Computed values

r2SCAN gives substitutional Se on the O site in monoclinic hafnium oxide (P2₁/c, monoclinic) (+2 charge state, on the oxygen site with 3 hafnium neighbors between 2.04 and 2.14 Å) (remark: such values missed their lab check) an initial-state chemical shift of the oxygen 1s binding energy for one atom 4.3 Å from the centre of the defect, referenced to the perfect lattice of 0.64 eV.
r2SCAN gives B on Si's site next to interstitial Na in alpha-quartz SiO2 (P3221) (charge 0) (remark: such values missed their lab check) an initial-state O 1s core-level binding-energy shift relative to the perfect crystal, averaged over 2 atoms 1.3 Å from the defect center of -0.72 eV, an initial-state chemical shift of the oxygen 1s binding energy for one atom 2.2 Å from the centre of the defect, referenced to the perfect lattice of -1.02 eV, an initial-state chemical shift of the oxygen 1s binding energy for one atom 2.6 Å from the centre of the defect, referenced to the perfect lattice of -1.09 eV, an initial-state chemical shift of the silicon 2p binding energy for one atom 2.6 Å from the centre of the defect, referenced to the perfect lattice of -0.08 eV, an initial-state chemical shift of the silicon 2p binding energy for one atom 2.9 Å from the centre of the defect, referenced to the perfect lattice of -0.25 eV and an oxygen 1s initial-state core-level shift (CLS) in binding energy with respect to the pristine crystal, for the one atom with the lower value among 2 inequivalent types 3.0 Å from the center of the defect of 0.30 eV.